Calculations on the intermetallic La4YGa5(110) surface (#123) (5.2 Å slab) with HSE06 hybrid DFT yield a calculated energy gap of 0.00 eV.

Calculations on Cr2AsPS8 (Cm) with HSE06 hybrid DFT yield a calculated energy gap of 1.61 eV.

With DFT (PBEsol), we obtain for the Ba6NO3F2(010) surface (#12) (17.6 Å slab) a calculated energy gap of 0.00 eV.

Experimentally, Zr3Sn (A15, Pm-3n) has a band gap of 0 eV (a metal, no gap). With LDA (VWN), we obtain for intermetallic Zr3Sn (#63) a calculated energy gap of 0.00 eV.

As measured, bulk Pd2Si (P-62m) has a band gap of 0 eV (a metal, no gap). With vdW-DF3-opt2, we obtain for the (111) face of Pd2Si (palladium silicide) (#225) (13.1 Å slab) a calculated energy gap of 0.00 eV.

Calculations on Cd4OS3 (#31) with r2SCAN meta-GGA yield a calculated energy gap of 1.13 eV.

Calculations on the intermetallic Zr3Ag5(110) surface (#123) (11.8 Å slab) with HSE06 hybrid DFT yield a calculated energy gap of 0.00 eV.

Calculations on RhPtAl2 (P4/mmm) with sX-LDA yield a calculated energy gap of 0.00 eV.

Calculations on the (100) surface of FePt4Ni3 (I4/mmm) (5.7 Å film) with HSE06 hybrid DFT yield a calculated energy gap of 0.00 eV.

Calculations on the intermetallic MgLaAgIn(110) surface (#216) (7.7 Å slab) with optB86b-vdW yield a calculated energy gap of 0.00 eV.

With HSE06 hybrid DFT, we obtain for a film, in (0001) orientation, of Co2Se3 (cobalt selenide) (roughly 10 Å in thickness, outermost Co sites occupied by Fe) a calculated energy gap of 0.00 eV.

With HSEsol, we obtain for La2Sc2BiSb (lanthanum scandium bismuth antimonide) (#107) a calculated energy gap of 0.00 eV.

In experiments on bulk Au4Al (P213), the band gap is 0 eV (a metal, no gap). With N12, we obtain for the (001) surface of Au4Al (P213) (13.8 Å film) a calculated energy gap of 0.00 eV.

Calculations on the (100) face of Ca3Ir2B (calcium iridium boride) (#15) (4.5 Å slab) with HSE06 hybrid DFT yield a calculated energy gap of 0.00 eV.

Calculations on TiSnPtS6 (titanium tin platinum sulfide) (#8) with HSEsol yield a calculated energy gap of 1.67 eV.

Calculations on the (101) surface of TiRu3Al2 (P4/mmm) (11.4 Å film) with DFT-LDA yield a calculated energy gap of 0.00 eV.